Computed values

cubic CdHg₃Te₄ in P4̄3m
functional: PET-OMat-S (machine-learned potential)
ΔH_mix relative to CdTe (F4̄3m) and HgTe (F4̄3m): 4.052 meV/atom

cubic Cd₃HgTe₄ in P4̄3m
functional: DFT-LDA
remark: doubtful: it includes the strain energy of another functional's geometry
ΔH_mix relative to CdTe (F4̄3m) and HgTe (F4̄3m): 2.980 meV/atom